Calculated properties

With HSE06 + spin-orbit coupling, we obtain for GaN/Al0.5Ga0.5N on GaN(10−10) an electron barrier from the first layer into the second of 0.488 eV, a calculated first layer's gap of 3.222 eV and a calculated second layer's gap of 3.979 eV.
Calculations on 1L-SnS2 contacted by IrO2(110) with r2SCAN+rVV10 yield a unrelaxed work of separation of 0.398 J/m², a spacing of 2.235 Å, a work function of the contact of 6.022 eV and a change of vacuum level on adding the sheet of -0.161 eV.
With r2SCAN+rVV10, we obtain for F-43m ZnTe(110) on P-4m2 InGaSb2(100) [zincblende (110)], fit 3 (remark: this method missed its lab check) a valence offset (film less substrate) of -0.69 eV and a conduction offset (film less substrate) of 1.04 eV.
Calculations on Pm-3m YPd3(100) on Fm-3m LaSe(100) with r2SCAN+rVV10 yield a work of separation of 2.44 J/m², a shortest distance across of 2.49 Å and a contact potential of 2.50 eV.
Calculations on the largely disordered V3Sr/Al2O3 interface, with 7 O/nm² at the interface with r²SCAN (remark: a learned potential made the glass; this method failed its lab check) yield an effective work function of 2.918 eV.
With r2SCAN+rVV10, we obtain for a SnO2(100)/Cs2PtC2(10-10) junction a work of separation of 0.60 J/m², a shortest distance across of 2.96 Å and an interface dipole of 3.75 eV.
Calculations on Fm-3m LiI(100) on F-43m SiGe(110) with r2SCAN+rVV10 with HSE06 band edges yield a valence offset (film less substrate) of -2.05 eV and a conduction offset (film less substrate) of 1.91 eV.
Calculations on a Tb(0001)/cubic ZrO2(111) junction with r2SCAN+rVV10 (remark: this method failed a lab check: work of separation) yield a work of separation of 2.07 J/m².